Simulation summary

PBE0-D3(BJ) on r²SCAN+rVV10 geometries predicts that the reaction Zr-O + HBr → Zr-Br + H-O of one molecule with one Zr-O bond in amorphous phase of Zr2Al2O7 (a single bond of length 2.03 Å selected for low TS energy, target Zr bound to 7 O, departing O bound to 1 Al plus 2 Zr at 104° and 129° from the bond) (remark: a learned potential made the glass; the molecule falls apart with no barrier; the attacked bond doesn't fully break) has a calculated Γ-point band gap of the product supercell of 5.46 eV.
rev-vdW-DF2 gives surface dissociation of AlH2(acac)* into AlH2* and acac* on Al-terminated NiAl(100) (acac: acetylacetonate) (remark: this method missed its lab check; a bond is so stretched that an adsorbate may be little more than its pieces) a forward activation barrier from the adsorbed reactant of 0.91 eV.